HSE12s run on CoPtCu12 in R-3 (remark: not the ground state; doubtful: it includes the strain energy of another functional's geometry) finished: ΔE_mix vs. R3̄ PtCu₆ and R3̄ CoCu₆ = 1.225 meV/atom